Calculated properties

bare α-quartz SiO2(0001), closed by siloxane bridges, reaction Sn(NMe2)4 → Sn(NMe2)3* + NMe2* (dissociative adsorption), 1.44 nm² cell by ωB97M-V//r2SCAN+rVV10 (remark: not checked against measurements) -> precursor-state adsorption energy before reaction (negative = bound) -0.76 eV